We ran r2SCAN meta-GGA on TmScMn2C2 (P-4m2) and found that its cell volume per atom is 14.9 A^3/atom.

We ran r2SCAN meta-GGA on Co₇Ge (Im3̄m) and found that its largest atomic magnetic moment is 2.10 μB, its saturation magnetic polarisation J_s is 1.67 T, its spin polarization ratio at the Fermi energy (absolute value) is 58 % and its energy gain of the FM state over the most stable alternative spin configuration is 122.8 meV per magnetic atom.

When V₃MnC₂ (Pc) is calculated with r2SCAN meta-GGA, the largest atomic magnetic moment is 2.41 μB, the saturation magnetic polarisation J_s is 0.34 T, the spin polarization ratio at the Fermi energy (absolute value) is 21 % and the energy gain of the FM state over the most stable alternative spin configuration is 5 meV per magnetic atom.

When Na₂Ti₃F₈ (C2/m) is calculated with r²SCAN+U, the density ρ is 3.04 g cm⁻³ and the energy above the convex hull of competing phases is 96 meV atom⁻¹.

We ran r2SCAN meta-GGA on U₂TiC₂ (Pm) and found that its largest atomic magnetic moment is 1.03 μB, its saturation magnetic polarisation J_s is 0.04 T and its spin polarization ratio at the Fermi energy (absolute value) is 2 %.

When ordered Ta₀.₅Nb₀.₅C (R3̄m) is calculated with r2SCAN meta-GGA, the modulus of elasticity in shear is 224 GPa and the elastic modulus (E) is 547 GPa.

We ran r²SCAN+rVV10 on SrGa₄Bi₂Sb₂ (P3̄m1) and found that its magnetic moment is 0.00 μB per atom.

When V₃O₄ (P2) is calculated with r²SCAN+U, the density ρ is 4.86 g cm⁻³, the energy above the convex hull of competing phases is 49 meV atom⁻¹ and the electronic DOS g(E_F) is 0.05 per eV per atom.